- tetragonal TmZrGa4(118) slab (I-4m2): DFT (r2SCAN) E_surf 1.10 J/m2